Simulation summary

LiSrP (Pnma) was studied in WC, where its formation enthalpy equals -1.02 eV atom⁻¹. Br2 S2 Zr1 (C2/m, no. 12) was studied in r2SCAN+D3(BJ), where its formation enthalpy equals -1.54 eV atom⁻¹. Within HSE06, F1 H3 K2 Mg1 (Immm, no. 71) is found to have a formation enthalpy of -1.01 eV atom⁻¹. Within SevenNet-l3i5 (machine-learned potential), Co1 Hf5 Zn4 (P4/mmm, no. 123) (remark: doubtful: it relaxed to a cell whose proportions differ from the given one's by over 8%) is found to have a formation enthalpy of -0.26 eV atom⁻¹.